Calculated properties

thallium bismuth selenide (TlBiSe$_2$) (space group R$\bar{3}$m), (11$\bar{2}$0) surface plane, 6.5 Å slab / GGA-PBEsol (remark: doubtful: it includes the strain energy of another functional's geometry) / surface energy: 0.56 J/m2
MoPt2-type VNi$_2$(001) surface, 3.7 Å slab / r²SCAN (remark: doubtful: it includes the strain energy of another functional's geometry) / surface energy: 2.99 J/m2
ordered Ga$_{0.8}$Al$_{0.2}$P(100) surface (space group Imm2), 7.8 Å slab / GGA-PBEsol (remark: doubtful: it includes the strain energy of another functional's geometry) / surface energy: 0.90 J/m2
zirconium oxide (ZrO$_2$) (space group P4$_2$/nmc), (100) surface plane, 5.4 Å slab / GGA-PBE (remark: doubtful: it includes the strain energy of another functional's geometry) / surface energy: 1.53 J/m2; vs experiment: ZrO2 (tetragonal, P42/nmc): mean surface energy = 0.9 J/m² (powder, nanostructure, surface enthalpy, nanocrystalline, area from XRD crystallite size, oxide melt solution calorimetry)
ferrite (iron), (111) surface plane, 9.0 Å slab / WC (remark: doubtful: it includes the strain energy of another functional's geometry) / surface energy: 3.14 J/m2; vs experiment: Fe (bcc, Im-3m): mean surface energy = 2.1 J/m²
B2 YCu(110) surface, 4.8 Å slab / r²SCAN (remark: doubtful: it includes the strain energy of another functional's geometry) / surface energy: 1.13 J/m2
KNiFeAs$_2$(100) surface (space group I$\bar{4}$m2), 3.8 Å slab / GGA-PBE (remark: doubtful) / surface energy: 0.89 J/m2
ordered W$_{0.5}$Mo$_{0.5}$N(11$\bar{2}$0) surface (space group P3m1), 5.8 Å slab / GGA-PBE (remark: doubtful: it includes the strain energy of another functional's geometry) / surface energy: 1.34 J/m2
MnCoAl$_2$(110) surface (space group P4/mmm), 4.0 Å slab / GGA-PBEsol / surface energy: 2.28 J/m2
NiBiP(100) surface (space group Pca2$_1$), 12.0 Å slab / GGA-PBEsol / surface energy: 0.48 J/m2
HfTi2NbN4 (space group C2/m), (010) surface, 7.6 Å film / r²SCAN+SOC (remark: doubtful: it includes the strain energy of another functional's geometry) / surface energy: 2.88 J/m2
Al$_2$CoCu(110) surface (space group P4/mmm), 4.0 Å slab / GGA-PBEsol / surface energy: 1.87 J/m2
gold chromium sulfide (AuCrS₂) (space group R3̄m), (112̄0) facet, 3.6 Å thin film / GGA-PBE / surface energy: 0.45 J/m2
ordered LiCl$_{0.75}$Br$_{0.25}$(11$\bar{2}$0) surface (space group R$\bar{3}$m), 5.6 Å slab / PET-OMat-S (machine-learned potential) / surface energy: 0.33 J/m2
InGaAlSb$_3$(100) surface (space group Imm2), 8.9 Å slab / PET-OMAD-S (machine-learned potential) / surface energy: 0.50 J/m2
rhombohedral molybdenum diboride(11$\bar{2}$0) surface, 9.1 Å slab / GGA-PBE / surface energy: 3.03 J/m2
HfNi$_3$(0001) surface (space group R$\bar{3}$m), 6.3 Å slab / SevenNet-0 (machine-learned potential) / surface energy: 1.88 J/m2
Ta$_2$WSi$_6$(001) surface (space group C222), 19.6 Å slab / PW91 (remark: doubtful: it includes the strain energy of another functional's geometry) / surface energy: 2.11 J/m2
K3Sb (space group P63/mmc), (0001) surface, 5.3 Å film / GGA-PBEsol / surface energy: 0.20 J/m2
chalcopyrite CuAlS2 (space group I-42d), (110) surface, 5.6 Å film / GGA-PBEsol / surface energy: 0.58 J/m2
Zn5S3SeTe (space group Imm2), (010) surface, 3.9 Å film / PET-OMAD-S+D3(BJ) (machine-learned potential) / surface energy: 0.59 J/m2
TiNiGe(100) surface (space group Pnma), 9.2 Å slab / r²SCAN (remark: doubtful: it includes the strain energy of another functional's geometry) / surface energy: 2.54 J/m2
chromium disilicide (CrSi$_2$) (space group I4/mmm), (110) surface plane, 13.1 Å slab / GGA-PBE (remark: doubtful) / surface energy: 2.00 J/m2
InGa$_3$As$_3$Sb(010) surface (space group Cm), 4.2 Å slab / MACE-MPA-0 (machine-learned potential) / surface energy: 0.40 J/m2
CsCl-type cesium auride(110) surface, 12.4 Å slab / GGA-PBEsol (remark: doubtful: it includes the strain energy of another functional's geometry) / surface energy: 0.17 J/m2
W (space group Im-3m), (111) surface, 3.6 Å film / GGA-PBE / surface energy: 3.49 J/m2; vs experiment: W (Im-3m): mean surface energy = 2.9 J/m²
alpha-tungsten disilicide(001) surface, 3.9 Å slab / GGA-PBEsol (remark: doubtful: it includes the strain energy of another functional's geometry) / surface energy: 2.67 J/m2
LaNiBN(001) surface (space group P4/nmm), 7.5 Å slab / PET-OMat-S (machine-learned potential) / surface energy: 0.73 J/m2
TlPb(11$\bar{2}$0) surface (space group R$\bar{3}$m), 5.1 Å slab / SevenNet-0 (machine-learned potential) / surface energy: 0.17 J/m2
rutile VO2 (space group P42/mnm), (100) surface, 11.3 Å film / CHGNet 0.3.0 (machine-learned potential) / surface energy: 0.48 J/m2
sodium lanthanum oxide (NaLaO$_2$) (space group R$\bar{3}$m), (11$\bar{2}$0) surface plane, 5.4 Å slab / r²SCAN / surface energy: 1.27 J/m2
In$_2$Ga$_2$AlP$_5$(010) surface (space group Imm2), 6.0 Å slab / optB88-vdW (remark: doubtful: it includes the strain energy of another functional's geometry) / surface energy: 0.91 J/m2